Simulation summary

Compound & Symmetry & System & Functional & Remark & Ionization energy [eV] \\
\hline
trigonal NiPdK$_{2}$H$_{6}$ (11$\bar{2}$0) & P$\bar{3}$m1, trigonal & 5.6-Å-thick slab & DFT-PBEsol & - & 2.14 \\
monoclinic SbGaTe$_{3}$ & P2$_{1}$/m, monoclinic & nanosheet, thickness 1 layer & SCAN+rVV10 & - & 4.91 \\
W2SeTe3 & Cm & sheet, 1 layer & DFT-HSE06 & doubtful & 4.94 \\
monoclinic TlThTe$_{2}$Br (100) & P2$_{1}$/m, monoclinic & 9.1-Å-thick slab & r2SCAN+SOC & - & 5.99 \\